{"compound": "CdxZn1−xO (x = 0.25)/ZnO heterojunction on a (0001) ZnO substrate", "method": "HSE06 with spin–orbit coupling", "remark": "this method failed a lab check: barrier for holes", "valence band offset E_v(Cd0.25Zn0.75O) − E_v(ZnO) [eV]": 0.0608}